Calculated properties

crystal	system	theory	remark	shortest O–Ta bond [angstrom]	max. O-Ta bond distance [angstrom]	O–Al bond length to the adsorbate [angstrom]
OH-terminated amorphous Ta₂O₅ (4.7 OH nm⁻²)	surface O atom (bonded to 2 Ta, and to Al of the adsorbate; 2.2 Å below the adsorbate-free surface's top heavy atom) beside the adsorbed product of the step O-H* + O-AlMeCl* → (O)2AlCl* + CH4 (earlier: AlMe2Cl monomer binds at O-H and loses Me as CH4), θ = 0.79 nm⁻²	r2SCAN+rVV10	one small patch, and a learned potential made the glass; the surface is metastable, as it has a lower form; the product may have lower forms	2.02	2.18	1.79